DFT results

At the DFT (LDA) level, Se(P) in In2TeP (space group R-3m) (sublattice concentration 1/7) shows a density of states within about 0.4 eV of the Fermi level of 0.253 states/eV per atom.
According to DFT (r2SCAN), Ga(Si) (site 5 of 7) in MoSi7C8 (space group R3m) (x_Ga = 3.57%) (remark: doubtful: the average over energy may be far from the value at the Fermi level itself, and can even change the other way) has a density of states within about 0.4 eV of the Fermi level of 0.100 states/eV per atom.
At the vdW-DF2 level, tungsten ditelluride (space group Pmn21) shows a density of states within about 0.4 eV of the Fermi level of 0.289 states/eV per atom.
At the DFT (r2SCAN) level, CSi2 (space group P3m1) shows a density of states within about 0.4 eV of the Fermi level of 0.162 states/eV per atom.
According to DFT (PBE), Hf(i)^{0} in HfAgGe (space group I4/mmm) (periodic cell with 30 atoms) has a density of states within about 0.4 eV of the Fermi level of 0.353 states/eV per atom.
At the DFT (PBE) level, C15 TiCo2 shows a density of states within about 0.4 eV of the Fermi level of 1.388 states/eV per atom.
At the DFT (PBEsol) level, Zn substituting for Co (next to 4 Co, 4 Ni and 4 Pt) in Co3Pt2Ni3 (space group P4mm) (8.33% Zn) shows a density of states within about 0.4 eV of the Fermi level of 1.214 states/eV per atom, a spin polarisation near the Fermi level of -49.46 %, a net spin moment of the cell of 29.17 μB and a largest spin moment on one atom of 1.791 μB.
According to DFT (r2SCAN), S substituting for P (next to 3 Mo, 1 Ta and 2 W) in TaWMo2P4 (space group Amm2) (25% S) has a density of states within about 0.4 eV of the Fermi level of 0.439 states/eV per atom.
At the DFT (LDA) level, Co2C (space group Pnnm) shows a density of states within about 0.4 eV of the Fermi level of 0.857 states/eV per atom.
According to PW91, In(Sn) (3-fold site) in Sn4As3 (space group R-3m) (sublattice concentration 1/16) (remark: doubtful: the average over energy may be far from the value at the Fermi level itself, and can even change the other way) has a density of states within about 0.4 eV of the Fermi level of 0.366 states/eV per atom.
At the WC level, Pb(Ti) in titanium monosulfide (space group P63/mmc) (sublattice concentration 1/18) shows a density of states within about 0.4 eV of the Fermi level of 0.699 states/eV per atom.
According to DFT (PBE), Au substituting for Cu (site 1 of 3) in AgCu5Sn2 (space group Amm2) (10% Au) has a density of states within about 0.4 eV of the Fermi level of 0.273 states/eV per atom.